Q: What does r²SCAN+rVV10 give for non-crystalline SiO₂-TeO₂ (molar ratio 30:70) (remark: a learned potential made the glass)?
A: The Cahill-Pohl minimum thermal conductivity at 300 K is 0.66 W/mK, the high-temperature limit of the Cahill-Pohl minimum thermal conductivity is 0.70 W/mK, the longitudinal sound speed cL is 3.54 km s⁻¹ and the transverse speed of sound is 2.07 km s⁻¹.

Q: What does r²SCAN+rVV10 give for non-crystalline Al₀.₅Si₀.₅O₁.₅N₀.₁₇ (remark: a learned potential made the glass)?
A: The Cahill-Pohl minimum thermal conductivity at 300 K is 1.3 W/mK, the high-temperature limit of the Cahill-Pohl minimum thermal conductivity is 1.6 W/mK, the longitudinal sound speed cL is 7.24 km s⁻¹ and the transverse speed of sound is 4.14 km s⁻¹.